* AuSn$_3$As$_2$ (Immm): r2SCAN formation energy -0.05 eV/atom
* TiTa$_8$Nb$_2$ (C2/m): r2SCAN formation energy 0.02 eV/atom
* CH$_2$N$_4$O (P4$_1$2$_1$2): r²SCAN+rVV10 formation energy -0.17 eV/atom
* monoclinic UGa2Br6 (P2_1/c): r²SCAN+U formation energy -1.15 eV/atom